- CoNdSi3 (space group I4mm): r²SCAN atomic volume 16 Å³/atom